Computed values

Q: What does HSE06 give for the (20-1) facet of Na2Cu2ZrS4 (C2/m) (Cu termination above Na, from the bulk band edges)?
A: The electron affinity (EA) is 3.72 eV.

Task: estimate the r2SCAN+rVV10 result for the (10-11) facet of Sr3Te2S (P-3m1) (a half layer of S termination above Sr, from the bulk band edges).
Answer: electron affinity (EA) 2.81 eV